Computed values

Calculations on a full inhibitor layer of CF3C2H4SH (bound by CF3C2H4SH + OH* → C3H4SF3* + H2O) on amorphous SiO2 with 4.1 OH per 100 Å² of surface (supercell area 1.45 nm², surface density 3.4 molecules per nm²) with r2SCAN+rVV10 (remark: one patch of a glass that a learned potential made; the full layer is unfavourable at 200 °C and 100 Pa; the slab has a lower form; this layer may not form) yield a mean sulfur-silicon bond length to the surface of 2.11 Å, a mean Bader charge summed over the atoms of a molecule's largest adsorbed fragment of -0.70 e and a change in cell dipole moment relative to the uninhibited surface, positive with the positive end outward of -0.30 e Å.

Calculations on an inhibitor layer of 1-octanethiol (bound by OctSH + NH2* → C8H17S* + NH3) on amorphous Si3N4 surface with 4.3 NH2 nm⁻² and 4.3 NH nm⁻² (supercell area 1.16 nm², surface density 0.9 molecules per nm²) with r2SCAN+rVV10 (remark: one patch of a glass that a learned potential made; the slab has a lower form; this layer may not form) yield a mean sulfur-silicon bond length to the surface of 2.18 Å, a mean Bader charge summed over the atoms of a molecule's largest adsorbed fragment of -0.74 e and a change in cell dipole moment relative to the uninhibited surface, positive with the positive end outward of -0.19 e Å.